{"formula": "Ir2Ni2GeSi", "sg": "No. 187", "xc": "MACE-MPA-0 (machine-learned potential)", "remark": "without LO-TO splitting", "highest Γ-point phonon frequency [cm⁻¹]": 334}
{"formula": "In3GaAl2Sb6", "sg": "P3m1", "xc": "PET-OMat-S (machine-learned potential)", "remark": "without LO-TO splitting", "highest Γ-point phonon frequency [cm⁻¹]": 301}